Formula, Space group, Theory, Magnetic moment per atom [μB/atom]
CrTh2N3, Immm, r2SCAN, 0.00
Al4 Nb1 V2, I4/mmm, r2SCAN, 0.00
Ge4 La3 Mg4, Immm, r2SCAN, 0.00
Al2 B1 Co2 La1, P4/mmm, r2SCAN, 0.26
Ru2BrCl5, Pmmn, r2SCAN+rVV10, 0.09
LaEu2PdPt2Pb3, Amm2, r2SCAN, 0.00
MnPd6Au, P4/mmm, r2SCAN, 0.00
Zn4MnS5, P3m1, r2SCAN, 0.00
Au1 La4, I4/m, r2SCAN, 0.00
Ni1 O4 Pd1 Zn1, Imma, r2SCAN+U, 0.00
Ba1 Co1 O8 P2, R-3, r2SCAN+U, 0.00
Ca3 N3 Ru1, P6_3/m, r2SCAN, 0.00
Cl9 Cr2 Cs3 Sr1, C2, r2SCAN+U+rVV10, 0.53
La1 Np3 O12 Tl4, Im-3m, r2SCAN, 0.00
In2CrVO6, R3, r2SCAN+U, 0.50
Co1 La6 Te2, P-62m, r2SCAN+rVV10, 0.00
Hf2 Sc7, P-31m, r2SCAN, 0.00
MgMnCl4, R-3m, r2SCAN+U+rVV10, 0.83
Al1 Ti1 Zr1, Cmcm, r2SCAN, 0.00
Fe1 Mn3 Ta2, R-3m, r2SCAN, 0.00
Br8 Ir1 Li2 Pb1, P2/m, r2SCAN+rVV10, 0.00
Fr2Rb3F6, C2/m, r2SCAN, 0.09
Cl6 Li1 Pu1 Rb2, Fm-3m, r2SCAN+U, 0.50
Mo1 Sb2 Ti6, P-62m, r2SCAN, 0.00
Fe1 Pd2 Rh1, Pmmn, r2SCAN, 1.29
Cu2 Rh1 Sr8, C2/m, r2SCAN+rVV10, 0.06
Ba2FeNi2N2, Cmce, r2SCAN, 0.00
As3 Ir4 La2 Ni1, P-4m2, r2SCAN, 0.00
Ga1 Pu3, Pm-3m, r2SCAN, 4.37
Ag1 Cu2 F8 Ge1, P-1, r2SCAN+U, 0.08
MnCu3Zn4, Pmma, r2SCAN, 0.00
Mg1 Ru1 Zn2, P4/mmm, r2SCAN, 0.12